## orthorhombic zinc gallium tantalum nitride Zn$_2$GaTaN$_4$ in #31
r2SCAN meta-GGA results
spontaneous polarisation: 127 μC/cm²
switching barrier upper bound: 145 meV/atom
polar well depth upper bound: 145 meV/atom
ideal switching field upper bound: 28.4 MV/cm
non-polar reference's energy above the crystal: 145 meV/atom

## Cs3Mo2I9 in P63/mmc
r²SCAN+U+rVV10 and HSE06 results
static dielectric constant: 6.6